First-principles data

Cu2PtSc4Mg in R-3m, V_Cu^×, 32-atom host supercell, chemical potentials taken from the elemental phases
functional: PET-OMat-S (machine-learned potential)
E_form: 1.20 eV

AlYMg(10-10) in P6_3/mmc, 4.4 Å slab
functional: SOGGA
mean density of states in a window of roughly ±0.2 eV centred on E_F: 1.055 states/eV per atom

Cu3Ag4Pt in Pmmm
functional: LDA
mean density of states in a window of roughly ±0.4 eV centred on E_F: 0.291 states/eV per atom

Pd2Pt2MoCr in Pmm2
functional: WC
mean density of states in a window of roughly ±0.4 eV centred on E_F: 0.831 states/eV per atom